According to optB88-vdW//rev-vdW-DF2, the surface decomposition of N,N′-dimethylacetamidinate (Me-amd*) to CH₃NC(CH₃)NCH₂* + H* on Al/Ru-terminated RuAl(110) (Me-amd: N,N'-dimethylacetamidinate) (remark: not checked against measurements) has a ΔE of reaction with adsorbates at infinite separation of -0.32 eV. At the RPBE ΔSCF on r2SCAN+rVV10 geometries level, an N atom (in CH3N; bonded to C, and to 3 Co of the surface) of the adsorbed product of the step NMe2* → NMe* + CH3* (earlier: NMe2 is adsorbed alone) on bare Co(0001) surface (adsorbed at an areal density of 1.19/nm²) (remark: not checked against measurements; the product may have lower forms) shows a core-level N 1s binding-energy shift (relative to N bonded to H and 2 C in gaseous HNMe2, after adding the adsorbate-free surface's work function) of -3.00 eV.